amorphous HfZrON (20.8 at.% Hf, 17.7 at.% Zr, 30.8 at.% O and 30.8 at.% N) by r²SCAN with HSE06's shift (remark: a learned potential made the glass) -> calculated Tauc band gap 2.91 eV, index of refraction at 633 nm 2.565
amorphous hafnium aluminum silicon tantalum oxide (Al/(Hf+Al+Si+Ta) = 0.23, Si/(Hf+Al+Si+Ta) = 0.21, Ta/(Hf+Al+Si+Ta) = 0.05) by DFT (r2SCAN) (remark: a learned potential made the glass) -> low-frequency dielectric constant 11.7
amorphous Se-Te-Si-As (8.5 at.% Te, 8 at.% Si and 7 at.% As, balance Se) by a learned potential -> density 4.069 g/cm3, atomic density (N) 31.12 atoms/nm³, mean number of nearest neighbours per atom 2.242
amorphous Te-Ge-Se (7 at.% Ge and 7 at.% Se, balance Te) by r²SCAN with HSE06's shift (remark: a learned potential made the glass) -> index of refraction at 1550 nm 4.633
amorphous silicon germanium calcium oxide (Ge/(Si+Ge+Ca) = 0.36, Ca/(Si+Ge+Ca) = 0.08) by DFT (r2SCAN) (remark: a learned potential made the glass) -> low-frequency dielectric constant 5.37
amorphous indium zinc hafnium oxide (Zn/(In+Zn+Hf) = 0.38, Hf/(In+Zn+Hf) = 0.11) by DFT (r2SCAN) (remark: a learned potential made the glass) -> low-frequency dielectric constant 15.9
amorphous AlBaSiLaON (16.9 at.% Al, 10.7 at.% Ba, 9.3 at.% Si, 7.6 at.% La, 34.4 at.% O and 21.1 at.% N) by DFT (r2SCAN) (remark: a learned potential made the glass) -> low-frequency dielectric constant 14.0
amorphous Se-Ge-As (37 at.% Ge and 20 at.% As, balance Se) by r²SCAN with HSE06's shift (remark: a learned potential made the glass; this method failed a lab check: Tauc gap, between like materials) -> calculated Tauc band gap 1.03 eV
amorphous Se-S-Ge (20 at.% S and 17 at.% Ge, balance Se) by r²SCAN+rVV10 (remark: a learned potential made the glass) -> density 3.743 g/cm3, Young's modulus (Y) 11.7 GPa, mean number of nearest neighbours 2.34, average bond length 2.323 Å, formation energy relative to the pure elements -0.0700 eV/atom
amorphous hafnium magnesium oxide (Mg/(Hf+Mg) = 0.43) by r²SCAN with HSE06's shift (remark: a learned potential made the glass) -> calculated Tauc band gap 5.55 eV, index of refraction at 633 nm 1.947
amorphous silicon boron phosphorus barium oxide (B/(Si+B+P+Ba) = 0.28, P/(Si+B+P+Ba) = 0.28, Ba/(Si+B+P+Ba) = 0.05) by DFT (r2SCAN) (remark: a learned potential made the glass) -> low-frequency dielectric constant 4.50
amorphous Zr62Si38 oxide by DFT (r2SCAN) (remark: a learned potential made the glass) -> low-frequency dielectric constant 13.9
amorphous HfLaAlON (19.9 at.% Hf, 11.5 at.% La, 6.9 at.% Al, 49.9 at.% O and 11.7 at.% N) by r²SCAN+rVV10 (remark: a learned potential made the glass) -> density 7.562 g/cm3, Young's modulus (Y) 123 GPa, average cation coordination number 5.98, average bond length 2.219 Å, formation energy relative to the pure elements -3.25 eV/atom
amorphous Hf70La23Si7 oxynitride with 43% N by r²SCAN with HSE06's shift (remark: a learned potential made the glass) -> calculated Tauc band gap 3.39 eV, index of refraction at 633 nm 2.342
amorphous Ti50Si37Y13 oxide by DFT (r2SCAN) (remark: a learned potential made the glass) -> low-frequency dielectric constant 14.6
amorphous Ge39P12Se27S22 by r²SCAN+rVV10 (remark: a learned potential made the glass) -> density 3.939 g/cm3, Young's modulus (Y) 31.2 GPa, mean number of nearest neighbours 2.91, average bond length 2.364 Å, formation energy relative to the pure elements -0.126 eV/atom